First-principles data

Crystal	Space group	Case	Theory	Remark	Result
adsorbate-free W(110)	-	C atom (bonded to 3 H and C; C-C 1.51 Å) of intact adsorbed acetone, at a coverage of 0.88/nm²	RPBE ΔSCF on r2SCAN+rVV10 geometries	its lab check passed, but had no case like this	binding energy of the C 1s photoemission line (zero at the Fermi level, calibrated using one measured line) 284.52 eV
amorphous In-Ga-Zn oxide (In:Ga:Zn = 4:2:3)	-	O atom (of a hydroxyl; neighbours Zn at 1.94 Å (which has 5 O), In at 2.11 Å (5 O); H at 1.017 Å; 1.02 Å from the defect) at interstitial H (charge +1; as a hydroxyl; nearest metals Zn at 2.3 Å, In at 2.4 Å, Ga at 2.5 Å, Zn at 2.7 Å and In at 3.0 Å), 1 eV broadening, energy scale calibrated to ZnO's measured peak	LAK with a full core hole on r2SCAN geometries	such values missed their lab check; a learned potential made the glass; includes a lasting rearrangement of the glass	O K-edge XANES onset energy at σ = 0.25 Mb 533.22 eV; O K-edge XAS centroid (528–548 eV) 539.61 eV; photon energy of the 1st of 4 absorption maxima at the oxygen K edge 535.0 eV; O K-edge absorption peak energy (2nd of 4 peaks) 537.4 eV; energy of the 3rd of 4 absorption maxima at the oxygen K edge 540.1 eV; energy of the 4th of 4 peaks in the oxygen K-edge X-ray absorption spectrum 544.9 eV
Al₅W	P6₃22, #182	nitrogen at an interstitial site	LAK + defect scattering theory	not checked against measurements; only the initial slope, as a whole at.% may add far less	Tr(Δρ0)/(3c) (c → 0) 13.0 μΩ cm per at.%
gas-phase dissociative electron attachment e⁻ + SbH2(OiPr) → SbH2 + OiPr⁻	-	-	r2SCAN-D4//ωB97X-D3(BJ)	not checked against measurements	thermochemical threshold at 0 K 0.89 eV